Formula	Symmetry	System	Theory	Remark	Result	experiment
ZrCu3Si2	C2/m	-	r²SCAN+rVV10, from the optical spectrum	-	intraband plasma frequency 4.02 eV	-
CuNbTe<sub>2</sub>	P2<sub>1</sub>/m, No. 11	-	r²SCAN, for the best-conducting or the mean polarisation	above a zero of ε1 at 0.63 eV that is too damped to count	lowest plasmon energy ħω_p (highest-conductivity or averaged polarization) 18.21 eV	-
Ca<sub>3</sub>YZn<sub>4</sub>	P4/mmm, No. 123	(1 1 1) slab	r²SCAN	-	E<sub>surf</sub> 0.90 J m⁻²	-
LaCoGe<sub>3</sub>	I4mm, No. 107	(1 0 0) slab, no spin	r²SCAN	-	E<sub>surf</sub> 1.05 J m⁻²	-
MgBe<sub>2</sub>Te<sub>3</sub>	Cmc2<sub>1</sub>, No. 36	(3 1 0) slab	r²SCAN+rVV10	-	E<sub>surf</sub> 0.46 J m⁻²	-
ScHfRh<sub>2</sub>	I4/mmm, No. 139	(1 0 1) slab	r²SCAN	-	work function φ 3.31 eV	-
C15 ScNi<sub>2</sub>	-	-	r²SCAN	-	bulk elastic modulus 156 GPa	-
Sc<sub>3</sub>In<sub>2</sub>Se<sub>6</sub>	C2/m, No. 12	-	r²SCAN+rVV10	-	volume 25.2 Å^3/atom	-
HfNbB2	Amm2	-	r²SCAN	-	computed band-gap energy 0.00 eV	-
Hf<sub>3</sub>Os	I-42m, No. 121	-	linear response in PBEsol	-	electron-phonon coupling strength 1.21	-
W<sub>2</sub>BeB	Amm2, No. 38	-	r²SCAN	-	density 14.90 g/cm3; E<sub>compound</sub> − E<sub>competing</sub> phases -52 meV per atom; cohesive energy of the solid 6.86 eV/atom; density of states at the Fermi level 0.37 per eV per atom	-
HgIn<sub>2</sub>O<sub>4</sub>	Fd-3m, No. 227	-	r²SCAN, without spin-orbit coupling, over all directions	-	electron band mass 0.14 mₑ	-
AgZn<sub>2</sub>InPo<sub>4</sub>	I-42m, No. 121	-	r²SCAN	-	density 7.16 g/cm3; E<sub>compound</sub> − E<sub>competing</sub> phases 18 meV per atom; cohesive energy of the solid 2.36 eV/atom	-
FeAl6	Cmcm	-	r²SCAN	-	ρ<sub>ph</sub>(300 K) along the best-conducting direction (r2SCAN) 26.02 μΩ cm	-
Mg7Ag2	P-3m1	-	r²SCAN	-	r2SCAN resistivity of a square wire of width 8 nm at 300 K, including any spin-orbit correction 21.0 μΩ cm; Drude relaxation time at 300 K (r2SCAN, with any spin-orbit correction) 15.8 fs; phonon contribution to the electrical resistivity at 77 K (Ziman formula) 1.34 μΩ cm; ω<sub>p</sub> (r2SCAN + SOC correction, if any) 6.41 eV; d ln ρ<sub>e</sub>-ph/dT at T = 300 K (r2SCAN, SOC-corrected where applicable) 0.359 % per K; r2SCAN electrical resistivity anisotropy ratio (max/min, including any SOC correction) 1.55	-
Sc<sub>2</sub>O<sub>3</sub> (scandium(III) oxide)	R-3c, No. 167	-	Boltzmann equation in the hybrid HSE06	-	κ<sub>C</sub>/(κ<sub>P</sub> + κ<sub>C</sub>) at 300 K (phonon BTE, HSE06) 3.17 %; ratio of maximum to minimum directional lattice thermal conductivity at 300 K from the Boltzmann transport equation with HSE06 1.01; HSE06 lattice thermal conductivity along the least conductive direction at 300 K 15.5 W/m·K; HSE06 mean relative line width of the phonon modes at 300 K from the Peierls-Boltzmann equation 1.40 %; mean phonon thermal conductivity at 300 K from Boltzmann transport with the HSE06 hybrid functional 15.55 W/m·K	Sc2O3 (bixbyite, Ia-3): thermal conductivity = 17 W/(m K) (298 K)
Co<sub>2</sub>P<sub>2</sub>O<sub>7</sub> (dicobalt diphosphate)	P2<sub>1</sub>/c, No. 14	-	r²SCAN+U	-	r2SCAN+U BTE phonon MFP at 50% thermal conductivity accumulation at 300 K 4.3 nm; Γ<sub>4ph</sub>/Γ<sub>total</sub> of heat-carrying phonons at 300 K (r2SCAN+U, BTE) 19.6 %	-
Cu<sub>2</sub>GaAlS<sub>4</sub>	I-4, No. 82	(1 0 1) slab	r²SCAN	-	E<sub>surf</sub> 0.57 J m⁻²	-
Ni<sub>3</sub>PdSi<sub>4</sub>	P2<sub>1</sub>/m, No. 11	-	r²SCAN	-	shear modulus of elasticity 80 GPa; Young's modulus 208 GPa	-
Ta<sub>4</sub>CoC<sub>2</sub>	P6<sub>3</sub>/mmc, No. 194	-	r²SCAN	-	computed band-gap energy 0.00 eV	-
Sr2CaWO6	P21/c	-	HSE06	-	BTE-calculated κ<sub>latt</sub> in the direction of easiest heat flow at 300 K (DFT-HSE06) 2.81 W/m·K	-
CaGeTe<sub>2</sub>	Pm, No. 6	-	DD-r²SCANH with spin-orbit coupling	-	bandgap difference (lowest direct − fundamental, DD-r2SCANH) 0.07 eV	-
Na<sub>2</sub>Ti<sub>6</sub>O<sub>13</sub> (disodium hexatitanate)	C2/m, No. 12	(0 1 0) slab	r²SCAN	-	E<sub>surf</sub> 0.91 J m⁻²	-
Na2Mg3F8	C2/m	-	the Bethe-Salpeter equation for an X-ray absorption spectrum (on r²SCAN's bands)	at one of F's 3 sites	BSE-calculated cross-section σ at the first peak of the fluorine K-edge NEXAFS spectrum 1.36 Mb	-